According to PBEsol on r2SCAN+rVV10 geometries, Zr on the Hf sublattice at the 180° domain boundary on (010) in polar orthorhombic HfO2 (Pca2_1, No. 29) (with the tetragonal pattern reversed and the polar layers in register, which is locally Pbca, charge 0, defect at (0, 0, 0) of the non-polar parent's cell, one defect per 53 Å² of wall, wall moving with oxygen staying in its cation tetrahedron) (remark: not checked against measurements) has an energy barrier for the domain wall to step through the defect in the easier direction of 1.913 eV, an activation energy of the single wall step that crosses the defect, taken in the harder direction of 1.918 eV, a highest overall energy barrier for domain-wall motion past the defect in the easier direction of 1.937 eV, a ΔE_barrier for the DW to pass the defect, overall, harder direction of 1.937 eV and a pristine-wall migration barrier for the same area of wall of 1.937 eV. At the r2SCAN+rVV10 level, La in place of Hf at the 180° domain wall on (010) in polar orthorhombic (Pca21) HfO2 (with the tetragonal pattern kept and the polar layers in register, at -1% biaxial strain across the polar axis, charge -1, defect at (0, 0, 0) of the non-polar parent's cell, one defect per 53 Å² of wall, wall moving with oxygen staying in its cation tetrahedron) (remark: not checked against measurements; the wall slides freely from some places; uncorrected for its images' field, which can attract the wall) shows an energy barrier for the domain wall to step through the defect in the easier direction of 0.035 eV, an activation energy of the single wall step that crosses the defect, taken in the harder direction of 0.607 eV, a highest overall energy barrier for domain-wall motion past the defect in the easier direction of 0.509 eV and a ΔE_barrier for the DW to pass the defect, overall, harder direction of 0.797 eV.